DFT results

Al2O3 on In0.5Ga0.5As(001) with As termination, O on As's site with added H (charge 0; 4.4 Å into the In0.5Ga0.5As from the interface; nearest its centre are H at 0.5 Å, O at 0.5 Å and Ga at 2.1 Å) in a stack | PBEsol on HSE06 geometries (remark: atoms' shifts narrowly missed their lab check; one small model of the interface; the alloy is an ordered stand-in) | initial-state As 3d binding-energy shift caused by the defect (one atom 3.8 Å from the defect's centre) -0.05 eV | initial-state As 3d binding-energy shift caused by the defect (one atom 3.9 Å from the defect's centre) 0.02 eV | initial-state As 3d binding-energy shift caused by the defect (one atom 4.1 Å from the defect's centre) -0.01 eV | initial-state As 3d binding-energy shift caused by the defect (one atom 4.2 Å from the defect's centre) -0.30 eV | initial-state As 3d binding-energy shift caused by the defect (one atom 4.3 Å from the defect's centre, the lower in value of 2 sorts there) 0.06 eV | initial-state As 3d binding-energy shift caused by the defect (one atom 4.3 Å from the defect's centre, the higher in value of 2 sorts there) 0.14 eV
*RuCl2 → *RuCl + *Cl over Ru(0001) | optB88-vdW//rev-vdW-DF2 (remark: the same calculation in rev-vdW-DF2 missed its lab check) | activation barrier from the adsorbed reactant 0.33 eV
the gas-phase dissociative electron attachment e⁻ + GaHEt2 → GaEt2 + H⁻ | CCSD(T)//ωB97X-D3(BJ) (remark: not checked against measurements) | thermochemical threshold energy at 0 K 2.71 eV
TiBr3 adsorbed on the N/Ti termination of TiN(100) | RPBE//rev-vdW-DF2 (remark: the same calculation in rev-vdW-DF2 missed its lab check) | adsorption energy (negative if bound) -1.81 eV | formation energy (against Ti(s), HBr(g) and H2(g)) -4.71 eV
gaseous ZrO(OH)2⁻, doublet, anion of: dihydroxooxozirconium | ωB97X-D3(BJ) | zero-point energy 0.748 eV | lowest harmonic wavenumber 139 cm-1 | highest harmonic wavenumber 3950 cm-1
gaseous TaCl2(OEt)⁻, anion of: dichloro(ethoxo)tantalum | ωB97M-V//ωB97X-D3(BJ) | ground-state spin multiplicity 2
aluminum nitride (AlN) in P63mc, I1 stacking fault on (0001), normal strain of +3% across the plane (positive = tensile), σ⊥ held at the resulting value and its work included, one per 49 Å in a periodic cell | DFT (r2SCAN) (remark: not checked against measurements) | calculated band gap narrowing 0.077 eV | valence band edge relative to the perfect crystal's 0.053 eV | conduction band edge relative to the perfect crystal's -0.024 eV
gas-phase reaction SnMe3(OH) → SnMe3 + OH | a collision-limit estimate on ωB97M(2)//PBE0-D3(BJ) (remark: not checked against measurements) | log10 of an upper bound on the high-pressure rate constant in s⁻¹ (200 °C) -27.4 | log10 of an upper bound on the high-pressure rate constant in s⁻¹ (300 °C) -19.6 | log10 of an upper bound on the high-pressure rate constant in s⁻¹ (400 °C) -14.2
ruthenium aluminide (RuAl) in Pm-3m, P bound to the Al vacancy, P coordination: 8 Ru + 6 Al | DFT (r2SCAN) (remark: not checked against measurements; the lone vacancy reconstructs, with one Ru atom moved from its own site to a site of Al) | binding energy of interstitial P to the vacancy (positive if they attract, without zero-point energy) 6.82 eV | binding energy of interstitial P to the vacancy (positive if they attract, with zero-point energy) 6.87 eV
(2×1)-reconstructed Si(100) surface with each dimer atom capped by a single Cl, etch step (*Si)2(*SiCl)SiCl + HCl(g) → (*Si)(*SiCl)SiCl2 + *SiH (HCl breaking the Si-Si back bond; biaxially strained by -2%), 1.14 nm² supercell | r²SCAN+rVV10 (remark: its k-points omit Γ, so the gap may be too wide) | highest occupied level of the slab (before the step, relative to vacuum) -6.03 eV | lowest unoccupied level of the slab (before the step, relative to vacuum) -4.59 eV
dissociation of adsorbed CHNH2 into CHNH* and H* on Si-terminated t-MoSi2(112) (tetragonal) | harmonic transition-state theory on RPBE//rev-vdW-DF2 | log10 of the backward rate constant in s⁻¹ (300 °C, per site at unit coverages) 1.3
silicon vacancy close to the Si(001)/HfO2 interface, 4.6 Å into the silicon beneath its HfO2-covered top (001) surface (interface 1), position bonded to 4 Si | TASK (remark: one site in one model; one charge is only metastable; the defect moves or rebonds away from this site; not converged with the cell's size; the same calculation in HSE06 missed its lab check) | transition level above valence band of Si (-1/-2) 1.12 eV
indium zinc oxide (amorphous, 1 In per 3 Zn), O atom (neighbours Zn at 1.84 Å (which has 3 O), Zn at 2.00 Å (4 O), Zn at 2.04 Å (4 O), Zn at 2.06 Å (4 O); 2.66 Å from the defect) at an O vacancy holding two H (charge +1; as two H on metals; the missing O was bonded to 4 Zn; nearest metals Zn at 1.7 Å, Zn at 2.0 Å, Zn at 2.5 Å, Zn at 3.2 Å and Zn at 3.5 Å) | HSE06 on r²SCAN geometries (remark: a learned potential made the glass; the structure isn't a minimum in HSE06; this form is never the stable one in HSE06) | net s spin on the atom (in its PAW sphere) 0.003 electrons | net p spin on the atom (in its PAW sphere) 0.065 electrons
Ti(CH3CH(CH3)O)3(CH3C(CH3)O) adsorbed on Si/Ti-terminated C54-TiSi2(131) (axes a < b < c) | rev-vdW-DF2 | longest C-O bond length within the adsorbate 1.48 Å
amorphous 2:2:1 indium-gallium-zinc oxide, O atom (of a hydroxyl; neighbours Zn at 1.99 Å (which has 4 O), In at 2.17 Å (5 O), In at 2.59 Å (6 O); H at 1.010 Å; 1.01 Å from the defect) at interstitial H (charge +1; as a hydroxyl; nearest metals Zn at 2.4 Å, In at 2.6 Å, In at 2.7 Å, Zn at 2.8 Å and Ga at 2.9 Å) | LAK on r²SCAN geometries (remark: such values missed their lab check; a learned potential made the glass) | quadrupole coupling C_Q of ¹⁷O -3.49 MHz | field-gradient asymmetry η 0.41
anatase TiO2 in I41/amd, B on Ti's site, with the pure elements as reservoirs | rev-vdW-DF2 with HSE06 band edges (remark: not checked against measurements) | formation energy with Fermi level in mid gap 4.88 eV | most stable charge with Fermi level in mid gap -1 e
gas-phase dissociative electron attachment e⁻ + GeHMe3 → GeHMe2 + CH3⁻ | B2GP-PLYP-D3(BJ)//ωB97X-D3(BJ) (remark: not checked against measurements) | thermochemical threshold energy at 0 K 3.41 eV
otherwise H-terminated Ge(001)-(2×1), reaction BH3(g) → BH2* + H* (dissociative adsorption) at the two atoms of one dimer (bare Ge and bare Ge), surface cell area 2.56 nm² | r²SCAN+rVV10 (remark: other bonds change too) | zero-point correction to the reaction energy (from the separated reactants to the product) 0.06 eV
bulk LiF crystal in Fm-3m, etch reaction LiF(s) + H(Me2amd)(g) → Li(Me2amd)(g) + HF(g) (Me2amd = N,N'-dimethylacetamidinate) | RPBE//r²SCAN+rVV10 (remark: only r2SCAN+rVV10 has a lab check's verdict) | overall reaction energy per atom removed 2.80 eV
SiH3/α-Al2O3(0001) adsorption system, bare surface, coverage 0.73 per nm², reacted: split into SiH2 (on O) and H (on Al), 1 Si-H bond opened | rev-vdW-DF2//r²SCAN+rVV10 (remark: not checked against measurements; other products may be lower) | reactive adsorption energy from the gas (negative if exothermic) -1.56 eV
solid Ga(C9H21Sb)(tBu)3 (C9H21Sb has SMILES C[CH](C)[Sb]([CH](C)C)[CH](C)C), crystalline molecular solid, P21/c symmetry, primitive-cell Z = 4 | PBE0-D4//rev-vdW-DF2 (remark: the same calculation in rev-vdW-DF2 missed its lab check on differences between like compounds) | static sublimation energy (no vibrations) 109.9 kJ/mol | sublimation enthalpy at 298 K (estimated as the static energy minus 2RT) 104.9 kJ/mol | D4 dispersion part of the static sublimation energy 128.8 kJ/mol
transition state 3 in the aqueous-phase Si–Ge scission of the SiGe model cluster SiH2(GeH3)-GeH3 by HF, 3 further explicit waters, etchant at 1 mol/L, associative path; at this point: H transfer | ωB97M-V/SMD//B3LYP-D4 | Si-Ge Wiberg bond order (bond to the leaving group) 0.04 | intrinsic atomic orbital charge on the central Si 0.92 e | intrinsic atomic orbital charge on the leaving Ge -0.19 e
MoCl5 adsorbed on fluorinated monoclinic ZrO2(-111), with 18.0 F per nm², coverage 0.75 per nm², intact | r²SCAN+rVV10 (remark: the surface is metastable, as it has a lower form; a bond of the surface opens) | shortest bond from adsorbate Cl to surface Zr 2.55 Å | shortest bond from adsorbate Mo to surface F 2.12 Å | largest change in Mo-Cl bond length on adsorption 0.407 Å
gallium zinc oxide (amorphous, 5 Ga per 1 Zn), Ga atom (bonded to 5 O; 2.50 Å from the defect) at an O vacancy holding two H (charge +2; as one H on metal and a hydroxyl; the missing O was bonded to 3 Ga; nearest metals Ga at 1.8 Å, Ga at 1.9 Å, Ga at 2.2 Å, Ga at 3.4 Å and Ga at 3.7 Å) | LAK on r²SCAN geometries (remark: such values missed their lab check; a learned potential made the glass) | quadrupole coupling C_Q of ⁷¹Ga -20.2 MHz
gas-phase negative ion formation via e⁻ + NbFCl3 → NbFCl2 + Cl⁻ | PBE0-D3(BJ)//ωB97X-D3(BJ) (remark: not checked against measurements) | thermochemical threshold energy at 0 K 0.53 eV
clean Si(001)-2×1, reaction SiH4(g) → SiH3* + H* (dissociative adsorption; SiH3 goes to the Ge atom and H to the Si atom) at neighbouring atoms of two dimers in one row (bare Si and bare Ge), 2.36 nm² cell | r²SCAN+rVV10 (remark: not checked against measurements) | adsorption energy before reaction (negative if bound) -0.42 eV
missing O atom near the interface of amorphous Al2O3 with amorphous InGaZn4O7, z = 6.4 Å into amorphous InGaZn4O7, with z = 0 at interface 1 | DFT (r2SCAN) (remark: one site in one model; the glass itself may hold the carrier; a lower structure may be missing; the same calculation in HSE06 missed its lab check) | transition level above valence band of amorphous InGaZn4O7 (+2/0) 1.24 eV
one In interstitial in hydrogenated amorphous silicon carbide, a-SiC:H, at 42% H, in charge state +1, EF = (E_VBM + E_CBM)/2, averaged over the most favourable site per cell | PBEsol on r²SCAN geometries (remark: not checked against measurements; the glass is a bond-switching model) | solution energy (against bulk In) 1.92 eV | solution energy (against a free In atom) -0.80 eV
a shorted capacitor of polar (Pca21) Hf0.5Zr0.5O2 (111) between Pt(111) electrodes, 6 cation planes thick, ordered alloy, fcc Pt strained to fit the film, abrupt single-domain model, polarization counted from cubic fluorite | r²SCAN+rVV10 (remark: the same calculation in HSE06 missed its lab check; an electrode reconstructed) | electron barrier (interface that the polarization points away from) 2.40 eV | electron barrier (interface that the polarization points toward) 2.41 eV | hole barrier (interface that the polarization points away from) 2.19 eV | hole barrier (interface that the polarization points toward) 2.18 eV
exchange reaction RhCl(CO)2(g) + SiH2Cl2(g) → RhH(CO)2(g) + SiHCl3(g) | r²SCAN-D4//ωB97X-D3(BJ) (remark: not checked against measurements) | reaction enthalpy at 298 K -0.3 kJ/mol
melt-quenched amorphous InGaZnO4 (quench rate 3 K/ps), H atom (neighbours Zn at 1.83 Å (which has 4 O); nearest O at 2.16 and 2.39 Å) with the most spin in its sphere at interstitial H (charge 0; as H on metal; nearest metals Zn at 1.8 Å, Ga at 2.2 Å, Zn at 2.4 Å, Zn at 2.6 Å and Ga at 2.7 Å) | HSE06 on r²SCAN geometries (remark: a learned potential made the glass; this form is never the stable one in HSE06) | net s spin on the atom (in its PAW sphere) 0.271 electrons
the gas-phase ion-pair formation e⁻ + ScMe → Sc⁺ + CH3⁻ + e⁻ | ωB97M-V//ωB97X-D3(BJ) (remark: not checked against measurements; spin-contaminated) | thermochemical threshold energy at 0 K 8.68 eV